Task: estimate the HSE06 result for a zinc substitutional on indium paired with interstitial hydrogen in bixbyite In2O3 (charge +1, spin 1/2, on the In site with 6 O at a mean 2.19 Å, about C1 symmetry, nucleus: In with 6 O at 2.14 to 2.21 Å, 2.16 Å from the atom with the most spin) (remark: the isotropic part lacks core polarization).
Answer: A_iso(¹¹⁵In) -122 MHz and anisotropic ¹¹⁵In hyperfine interaction constant b (A∥ = a + 2b) -3.31 MHz